Computed values

We ran GGA-PBEsol on the band of the O-H stretch of OH bonded to Ga (one mode per cell) at the reacting site before the step O-H* + O-SiH3* → (O)2SiH2* + H2 (earlier: SiH3(NiPr2) binds at O-H and loses NiPr2 as HNiPr2) on amorphous InGaZnO₄ with 6.9 OH/nm² (cell area 1.2 nm²) (remark: such values missed their lab check in r2SCAN+rVV10; one small patch, and a learned potential made the glass) and found that its harmonic wavenumber is 3705 cm-1.
We ran r²SCAN on iron replacing aluminum in α-aluminium oxide (R3̄c, No. 167) (net charge: +1, number of unpaired electrons: 2) and found that its distance from Fe to O (the 4th to 5th nearest O) is 1.92 Å, its stretching force constant between Fe and O (the 4th to 5th nearest O) is 6.9 eV/Å², its distance from Fe to O (the 6th nearest O) is 1.93 Å and its stretching force constant between Fe and O (the 6th nearest O) is 6.5 eV/Å².